{"formula": "Cd2GeSe4", "sg": "I-42m", "xc": "r²SCAN+rVV10", "crystallographic density Dx [g cm⁻³]": 5.21, "decomposition energy (negative if stable) [meV atom⁻¹]": 10, "E_coh [eV atom⁻¹]": 3.05}
{"formula": "AgLuTe2", "sg": "P-4n2, tetragonal", "xc": "DFT-r2SCAN", "crystallographic density Dx [g cm⁻³]": 7.60, "E_coh [eV atom⁻¹]": 3.90, "measured": "AgLuTe2 (trigonal, CuScS2 type, P3m1): density 8.06 g/cm³ (X-ray)"}
{"formula": "K2Si2O5", "sg": "P63", "case": "gap: G0W0", "xc": "G0W0@r²SCAN", "calculated Eg^dir (G0W0, no excitonic effects) [eV]": 7.79}
{"formula": "NaAcBi2Te", "sg": "P4/nmm, tetragonal", "xc": "r²SCAN+rVV10", "formation enthalpy [eV atom⁻¹]": -1.02}